1. Mg4Ga2N (I41/amd): HSE06 (remark: doubtful: it includes the strain energy of another functional's geometry) energy of formation -0.37 eV per atom
2. K3In2Br5 (I4/mmm): r2SCAN energy of formation -1.57 eV per atom
3. CdZn4S2Te3 (R3m): MS1 (remark: doubtful: it includes the strain energy of another functional's geometry) energy of formation -0.52 eV per atom
4. Ag4Hg2Sn2SOTe6 (Cm, monoclinic): SevenNet-0 (machine-learned potential) energy of formation -0.22 eV per atom